{"formula": "aqueous Si(OSiH₃)₂(NH₂)-OSiH₃ + H₃PO₄ reaction (Si–O cleavage, silicon oxynitride cluster model)", "case": "1 M etchant plus 3 more explicit water molecules, associative channel, second alternative to the lowest channel identified", "xc": "LC-ωPBE-D3(BJ)/SMD//B3LYP-D4", "remark": "this method missed its lab check", "Gibbs energy barrier at 25 °C (largest rise from the reactants or any minimum reached first) [kJ/mol]": 57.6}
{"formula": "bare Cu2O(111)", "case": "reaction AlMe3 → AlMe2* + Me* (dissociative adsorption), simulation box cross-sectional area: 1.24 nm2", "xc": "r2SCAN+rVV10", "remark": "the reference surface relaxed to a lower form", "zero-point correction to the reaction energy (from the separated reactants to the product) [eV]": -0.01}
{"formula": "quartz (silica)", "sg": "P3₂21, trigonal", "case": "Hᵢ–Ga_Si, energetically preferred configuration in each charge state", "xc": "r2SCAN meta-GGA", "remark": "the pair may not be bound; not checked against measurements", "lowest principal value of the elastic dipole (positive if it expands the crystal) (charge -2, Fermi level at the valence band top) [eV]": 1.6, "middle principal value of the elastic dipole (positive if it expands the crystal) (charge -2, Fermi level at the valence band top) [eV]": 4.5, "highest principal value of the elastic dipole (positive if it expands the crystal) (charge -2, Fermi level at the valence band top) [eV]": 7.8}
{"formula": "180° polarization domain wall on (112̄0) in wurtzite-structure Al₀.₅₈₃Lu₀.₄₁₇N", "case": "{11-20} inversion domain boundary, 240 sites, one random draw of the alloy disorder", "xc": "PBEsol on r2SCAN+rVV10 geometries", "remark": "not checked against measurements", "wall energy [mJ/m²]": 180, "mean barrier for the wall to move one step, held flat [mJ/m²]": 153}
{"formula": "Si(111), with one OH on each top Si atom", "case": "ordered monolayer of the aminosilane C8H21NSi (O-H* + R-SiMe2(NMe2) → O-SiMe2R* + HNMe2, R = butyl), 3.13 molecules per square nanometre, with 2 in the computational cell", "xc": "optB88-vdW on rev-vdW-DF2 geometries", "remark": "not checked against measurements", "reaction energy per molecule (from the uncoated surface and the gas, negative if favourable) [eV]": -0.92}
{"formula": "SiGe (F-43m) with V on 1.56% of the Ge sites (3.7×10²⁰ cm⁻³)", "case": "ordered alloy, periodic array of neutral dopants, at the undoped r2SCAN lattice, no spin-orbit coupling", "xc": "r2SCAN meta-GGA", "remark": "not checked against measurements", "number of free holes per dopant": 1}
{"formula": "TS of the protolysis WBr₅(g) + CH₃OH(g) → W(CH₃O)Br₄(g) + HBr(g)", "case": "reaction path with spin multiplicity 2", "xc": "ωB97X-D3(BJ)", "W-Br distance (breaking bond) [Å]": 2.75, "W-Br Mayer bond order (breaking bond)": 0.51, "H-O distance (breaking bond) [Å]": 1.39, "H-O Mayer bond order (breaking bond)": 0.23, "W-O distance (forming bond) [Å]": 1.95, "W-O Mayer bond order (forming bond)": 0.87}
{"formula": "transition state for F diffusion into Si-terminated PtSi(011)", "case": "axes b < a < c, the most weakly bound atom of an adsorbed layer of 5.1 F atoms/nm² (4 per cell), with the others left on the surface, between its most stable site on the surface and that up to 2.37 Å deep", "xc": "rev-vdW-DF2", "remark": "the saddle leads to a state with a displaced host atom", "largest displacement of a host atom (in the cell, from all its F atoms together) [Å]": 3.12, "strain energy of the host lattice (in the cell, from all its F atoms together) [eV]": 3.75}
{"formula": "cubic Y2O3", "sg": "Ia-3", "case": "Zr on Y's site next to Zr on Y's site, charge -1, spin 1/2, on the Y site with 6 O at a mean 2.28 Å and the Y site with 6 O at a mean 2.28 Å, about C1 symmetry, nucleus: Zr with 6 O at 2.10 to 2.81 Å, part of the defect, 3.49 Å from the atom with the most spin", "xc": "DD-PBE0 on HSE06 geometries", "remark": "not checked against measurements", "quadrupole coupling eQVzz/h of ⁹¹Zr [MHz]": -56.1}
{"formula": "Zn diffusion along the coincidence interface of Ru(0001) with Ti-terminated TiN(111)", "case": "matched at 16:13 surface cells, rotated by 13.9°, TiN strained by 0.3% and 0.3%", "xc": "DFT (PBEsol)", "remark": "the same calculation in r2SCAN missed its lab check; an idealized interface", "migration barrier of the pair of substitutional Zn and a vacancy on Ru sites (along [2-1-10]) [eV]": 2.20, "migration barrier of the pair of substitutional Zn and a vacancy on Ru sites (along [01-10]) [eV]": 2.20}
{"formula": "a-InGaZnO₄ terminated by OH at an areal density of 6.9 nm⁻²", "case": "band of the bend of OH bonded to Al and In (the higher in wavenumber of 2 such; one mode per cell) at the reacting site before the step O-H* + O-AlCl2* → (O)2AlCl* + HCl (earlier: AlCl3 monomer binds at O-H and loses Cl as HCl), computational cell 1.2 nm² in area", "xc": "DFT (PBEsol)", "remark": "not checked against measurements; one small patch, and a learned potential made the glass; other bonds also changed, which the equation doesn't show; rough, from few k-points", "infrared intensity (per cell, summed over both in-plane directions) [km/mol]": 68}
{"formula": "amorphous Ga-Zn oxide (Ga:Zn = 1:5)", "case": "Zn atom (bonded to 4 O; 3.56 Å from the defect) at an O vacancy holding one H (charge -1; as H on metal; the missing O was bonded to 1 Ga and 3 Zn; nearest metals Ga at 1.6 Å, Zn at 1.7 Å, Zn at 2.1 Å, Zn at 2.2 Å and Zn at 3.0 Å)", "xc": "HSE06 on r2SCAN geometries", "remark": "such values missed their lab check; a learned potential made the glass; it may ionize in a larger cell; metals trap two of the electrons, and in HSE06 such forms are almost never as stable as charge +1", "quadrupole coupling C_Q of ⁶⁷Zn [MHz]": 34.1}
{"formula": "monoclinic ZrO2", "sg": "P21/c", "case": "F on O's site next to N on O's site, charge -1, spin 1/2, on the O site with 4 Zr at a mean 2.21 Å and the O site with 3 Zr at a mean 2.09 Å, about C1 symmetry, nucleus: N with 4 Zr at 2.11 to 2.22 Å, part of the defect, 4.58 Å from the atom with the most spin", "xc": "DD-PBE0 on HSE06 geometries", "isotropic ¹⁴N hyperfine coupling a [MHz]": 0.12, "axial ¹⁴N hyperfine coupling b (A∥ = a + 2b) [MHz]": 0.07, "quadrupole coupling eQVzz/h of ¹⁴N [MHz]": 0.42, "net spin on the atom (in its Voronoi cell) [electrons]": 0.001}
{"formula": "the reaction SiH2I2* → SiH2I* + I* on Si-terminated C54-TiSi2(111) precovered with 5.9 I per nm²", "case": "1.36 nm² cell", "xc": "harmonic transition-state theory on RPBE//rev-vdW-DF2", "remark": "the surface itself rearranges; the layer has a lower arrangement that the search missed", "log10 of the backward rate constant in s⁻¹ (300 °C, per site at unit coverages)": 1.8}
{"formula": "SrZrO₃ (perovskite, 8 f.u.) with 1 Sc-for-Zr and 1 Ta-for-Zr substitutions", "case": "minimum-energy configuration among those sampled, fully optimized, P1̄ symmetry, a ≤ b ≤ c in pseudocubic notation", "xc": "PBEsol on r2SCAN+rVV10 geometries", "remark": "not checked against measurements", "mean Born effective charge of Sr along a [e]": 2.47, "mean Born effective charge of Sr along b [e]": 2.51, "mean Born effective charge of Sr along c [e]": 2.52, "mean Born effective charge of Zr along a [e]": 5.96, "mean Born effective charge of Zr along b [e]": 5.94, "mean Born effective charge of Zr along c [e]": 5.92}
{"formula": "surface reaction N₂O_ads → NO_ads + N_ads on Mo(110) with 10.7 × 10¹⁴ cm⁻² of preadsorbed CO", "case": "slab area 1.12 × 10⁻¹⁴ cm² per cell", "xc": "harmonic transition-state theory on optB88-vdW//rev-vdW-DF2", "remark": "the same calculation in rev-vdW-DF2 missed its lab check on clean surfaces' barriers; the barrier may be too high, as the path starts above the reactants' lowest state; any barrier to entering the layer is left out", "log10 of the reaction probability per collision from the gas (300 °C, if the layer doesn't block it)": 0.0}
{"formula": "cubic scandium oxide", "case": "Zr_Sc defect, Sc site, CN = 6 (O), d_avg = 2.12 Å, M = 0 μB (q = +1), 1 μB (q = 0)", "xc": "HISS", "remark": "one charge is never the lowest (negative U); from an extrapolated curve; such barriers missed their lab check, and real ones can be far lower", "classical capture barrier from the configuration-coordinate curves (electron capture at charge +1) [eV]": 0.07, "Marcus capture barrier (electron capture at charge +1) [eV]": 0.08}
{"formula": "the gas-phase abstraction RuH2(PF3)4 + H → RuH(PF3)4 + H2", "xc": "transition-state theory with Eckart tunneling on ωB97M-V//ωB97X-D3(BJ)", "remark": "not checked against measurements", "log10 of the reaction probability per collision (100 °C, high-pressure limit)": -2.6, "log10 of the reaction probability per collision (200 °C, high-pressure limit)": -2.4, "log10 of the reaction probability per collision (300 °C, high-pressure limit)": -2.3, "log10 of the reaction probability per collision (400 °C, high-pressure limit)": -2.2}
{"formula": "HfZrO4", "sg": "P21", "case": "interstitial K, an ordered alloy, with the pure elements as reservoirs", "xc": "HSE06 hybrid DFT", "remark": "a lower state may be missing; not checked against measurements", "formation energy with Fermi level in mid gap [eV]": 5.84, "most stable charge with Fermi level in mid gap [e]": 1, "formation energy with Fermi level at valence band top (charge +1) [eV]": 2.97, "formation energy with Fermi level at valence band top (charge 0) [eV]": 7.67}
{"formula": "cubic diamond (carbon)", "case": "Ni_C defect, charge 0, spin 1, about C3v symmetry, nucleus: Ni with 4 C at 1.76 to 1.77 Å, part of the defect and with the most spin", "xc": "HSE06 hybrid DFT", "remark": "not checked against measurements", "quadrupole coupling eQVzz/h of ⁶¹Ni [MHz]": 81.1, "field-gradient asymmetry η": 0.00}
{"formula": "non-crystalline SiBCN with 8 atom % H (represented by Si₂₈B₂₄N₅₄C₈H₁₀)", "case": "reaction B-C + HBr → B-Br + H-C of one molecule with one B-C bond, at one 1.57 Å bond picked as typical, with the attacked B bonded to 2 N and 1 C, and the leaving C to 2 B and 2 Si at angles of 108°, 113° and 114° to the bond, in the product", "xc": "r2SCAN+rVV10", "remark": "the glass is a bond-switching model", "distance from the attacked B to the leaving C [Å]": 2.82, "distance from the attacked B to the molecule's Br [Å]": 1.89, "distance from the molecule's Br to the transferred H [Å]": 2.60, "distance from the leaving C to the transferred H [Å]": 1.07}
{"formula": "Mn substituting for Al at the coincidence interface of RuAl(110) with Ta-terminated WC-type TaN(0001)", "case": "one solute atom per 1.51 nm², matched at 6:10 surface cells, rotated by 24.7°, TaN strained by 1.6% and -0.5%", "xc": "DFT (PBEsol)", "remark": "not checked against measurements; an idealized interface, with no sites tried inside the TaN", "segregation energy from a substitutional site in bulk RuAl (negative if bound) (most stable site) [eV]": -0.06}
{"formula": "Ir(111), with a quarter layer of O in fcc hollows (2×2)", "case": "Co atom (bonded to H, 5 C and Co) of intact adsorbed dicobalt hexacarbonyl tert-butylacetylene, coverage 0.98 per nm²", "xc": "RPBE ΔSCF on r2SCAN+rVV10 geometries", "remark": "not checked against measurements; at best metastable, as a reacted form is lower; less sure for a transition metal in a compound", "core-level Co 2p3/2 binding-energy shift (relative to Co bonded to 5 C and Co in gaseous CCTBA, after adding the adsorbate-free surface's work function) [eV]": -1.39}
{"formula": "magnesium and silicon co-doped AlN, hexagonal BN-like polymorph with planarity enforced, 16.7% and 16.7% of cation sites respectively", "case": "wz (0001) in-plane lattice, ε∥ = +1%, 1 SQS, Al₃₂Mg₈Si₈N₄₈", "xc": "DFT (PBEsol)", "remark": "not checked against measurements", "energy relative to the wurtzite film [meV per formula unit]": 327.7}